| Crystal | Space group | Functional | Volume [Å³/atom] |
|---|---|---|---|
| HgIn4P4S | R3m | r2SCAN | 25.8 |
| CuInGeS4 | I-4 | PET-OMAD-S+D3(BJ) (machine-learned potential) | 20.7 |